DFT results

PBEsol on r2SCAN geometries gives ruthenium at the nitrogen position in MoN (Pnma, no. 62) (remark: not checked against measurements; the perfect host can distort, which makes this less sure) a heat of solution of ruthenium (references: bulk Ru, N2) of 7.17 eV.